Simulation summary

| Compound | Symmetry | Case | Method | Remark | Result |
|---|---|---|---|---|---|
| monoclinic HfO2 | P21/c | Al on Hf's site, charge +1, spin 1, about C1 symmetry, nucleus: O with 1 Al at 1.99 Å and 3 Hf at 2.20 to 2.55 Å, 3.07 Å from the atom with the most spin | DD-PBE0 on HSE06 geometries | a lower, rearranged state exists | ¹⁷O hyperfine coupling (Axx + Ayy + Azz)/3 -7.49 MHz; anisotropic part b of the ¹⁷O hyperfine interaction (A∥ = a_iso + 2b) -7.28 MHz; ¹⁷O nuclear quadrupole coupling e²Qq/h -1.99 MHz; integrated spin magnetization in the atom's Voronoi volume 0.087 electrons |
| alpha-Al2O3 | R-3c | Mg on Al's site next to a vacancy of O, charge 0, spin 1/2, about C1 symmetry, nucleus: O with 4 Al at 1.85 to 2.00 Å, 1.96 Å from the atom with the most spin | DD-PBE0 on HSE06 geometries | - | ¹⁷O hyperfine coupling (Axx + Ayy + Azz)/3 -37.0 MHz; anisotropic part b of the ¹⁷O hyperfine interaction (A∥ = a_iso + 2b) -5.66 MHz; ¹⁷O nuclear quadrupole coupling e²Qq/h 2.81 MHz; integrated spin magnetization in the atom's Voronoi volume 0.038 electrons |
| α-quartz silica | - | nearest-neighbor Ge_Si–O_i pair, charge -1, spin 1/2, about C1 symmetry, nucleus: O with 2 Si at 1.60 to 1.61 Å, 2.76 Å from the atom with the most spin | PBEsol on HSE06 geometries | - | ¹⁷O hyperfine coupling (Axx + Ayy + Azz)/3 -5.87 MHz; anisotropic part b of the ¹⁷O hyperfine interaction (A∥ = a_iso + 2b) -1.93 MHz; ¹⁷O nuclear quadrupole coupling e²Qq/h -5.38 MHz; integrated spin magnetization in the atom's Voronoi volume 0.012 electrons |
| IGZO | P2/m, #10 | Ir_Ga, Ga and Zn ordered in rows, charge +3, spin 1/2, about Cs symmetry, nucleus: O with 1 Ir at 1.79 Å, 1 Ga at 2.10 Å and 1 Zn at 2.22 Å, 1.79 Å from the atom with the most spin, mean of 2 alike | r2SCAN on HSE06 geometries | in a test radical the isotropic part was over 25% off the all-electron value | ¹⁷O hyperfine coupling (Axx + Ayy + Azz)/3 -19.2 MHz; anisotropic part b of the ¹⁷O hyperfine interaction (A∥ = a_iso + 2b) -25.3 MHz |
| HfSiO4 | I41/amd | vacancy of O next to interstitial H, charge -2, spin 1/2, about C1 symmetry, nucleus: O with 1 Si at 1.62 Å and 2 Hf at 2.09 to 2.27 Å, 2.27 Å from the atom with the most spin | PBEsol on HSE06 geometries | - | ¹⁷O hyperfine coupling (Axx + Ayy + Azz)/3 -5.26 MHz; anisotropic part b of the ¹⁷O hyperfine interaction (A∥ = a_iso + 2b) -3.74 MHz; ¹⁷O nuclear quadrupole coupling e²Qq/h -2.89 MHz; integrated spin magnetization in the atom's Voronoi volume 0.038 electrons |
| zinc oxide | - | Au_Zn, charge 0, spin 1/2, about Cs symmetry, nucleus: O with 3 Zn at 1.97 to 1.98 Å and 1 Au at 2.25 Å, 2.25 Å from the atom with the most spin | r2SCAN on HSE06 geometries | in a test radical the isotropic part was over 25% off the all-electron value | ¹⁷O hyperfine coupling (Axx + Ayy + Azz)/3 -81.4 MHz; anisotropic part b of the ¹⁷O hyperfine interaction (A∥ = a_iso + 2b) -35.4 MHz |
| ordered Hf0.5Zr0.5O2 | Pc, #7 | La_Zr, polar orthorhombic phase, Hf and Zr in alternate (001) planes, charge +1, spin 1, about C1 symmetry, nucleus: O with 1 O at 2.08 Å, 2 Hf at 2.20 to 2.31 Å and 2 Zr at 2.22 to 2.27 Å, 6.4 Å from the atom with the most spin | PBEsol on HSE06 geometries | a lower, rearranged state exists; the defect's images may have set the spin's place | ¹⁷O hyperfine coupling (Axx + Ayy + Azz)/3 -24.0 MHz; anisotropic part b of the ¹⁷O hyperfine interaction (A∥ = a_iso + 2b) -27.8 MHz; ¹⁷O nuclear quadrupole coupling e²Qq/h -5.24 MHz; integrated spin magnetization in the atom's Voronoi volume 0.353 electrons |
| monoclinic gallium oxide | - | N_i, charge 0, spin 1/2, about C1 symmetry, nucleus: O with 3 Ga at 1.83 to 1.94 Å, 2.88 Å from the atom with the most spin | DD-PBE0 on HSE06 geometries | - | ¹⁷O hyperfine coupling (Axx + Ayy + Azz)/3 -5.33 MHz; anisotropic part b of the ¹⁷O hyperfine interaction (A∥ = a_iso + 2b) -2.06 MHz; ¹⁷O nuclear quadrupole coupling e²Qq/h 5.55 MHz; integrated spin magnetization in the atom's Voronoi volume 0.012 electrons |